DFT (PBEsol) predicts that cubic Ti₆Ga₂O in Fm3̄m, No. 225 has a modulus of rigidity (Hill average) of 56.46 GPa, a VRH Young's modulus of 150.4 GPa, a Poisson's ratio (Voigt–Reuss–Hill average) of 0.332, a longitudinal wave velocity of the polycrystalline aggregate of 6.280 km s⁻¹, a speed of sound (shear waves, polycrystal) of 3.152 km s⁻¹ and a Debye temperature derived from elastic moduli of 432.9 K.
MS0 predicts that orthorhombic Cu₂SiS₃ in Imm2, No. 44 (-1.5% biaxial strain in the (010) plane) has a V/N of 17.1 Å^3/atom.
AM05 gives tetragonal Ag₄RhCu in I422, No. 97 (on the lattice of Mg4RhCu) a density of states within about 0.2 eV of the Fermi energy of 0.465 states/eV per atom.
PBEsol+DMFT predicts that GeVTe3 in R-3 has a largest long-lived d-shell local moment in the paramagnetic state of 2.725 Bohr magnetons and a largest equal-time local magnetic moment of any d shell of 3.032 Bohr magnetons.